Compound, Space group, System, Theory, Remark, Result
CaLaNiFeO6, Pc, at 600 K, r2SCAN+U, -, cubic anharmonic force as a percentage of the harmonic force at classical thermal displacements 24; 100 × τ_4ph⁻¹/τ_total⁻¹ for heat-carrying modes 13; percentage of κ_lat carried by phonon coherences 40
LiI, P63mc, -, r2SCAN and r2SCAN+rVV10, signs depend on the cell's orientation, ionic part of the EO coefficient r33 1.23 pm/V; ionic part of the EO coefficient r13 -0.48 pm/V; ionic part of the EO coefficient r51 -0.40 pm/V
AgRh(SO4)2, C2/m, -, r2SCAN with spin–orbit coupling, -, intrinsic electron or hole concentration at 900 K 5.5e+16 per cm³
Cu2HgSnTeS3, Cm, -, r²SCAN, -, "single-axis rms displacement u_rms (Cu, 298 K) 0.139 Å; single-axis rms displacement u_rms (Hg, 298 K) 0.153 Å; single-axis rms displacement u_rms (Sn, 298 K) 0.103 Å; single-axis rms displacement u_rms (Te, 298 K) 0.109 Å; single-axis rms displacement u_rms (S, 298 K) 0.109 Å"